Crystal  Symmetry  System  Method  Result
SrMgAsF  P4/nmm  (101) surface plane, As termination above MgF  r²SCAN  energy of occupied surface states above the valence band maximum 0.36 eV; scalar surface stress ½ Tr f (positive if tensile) 0.4 N/m
yttrium hydroxysulfate  P21/c  (100) surface plane, OH termination above O and O  r²SCAN  energy of occupied surface states above the valence band maximum 0.75 eV; empty surface state depth below E_C 0.18 eV; scalar surface stress ½ Tr f (positive if tensile) 0.7 N/m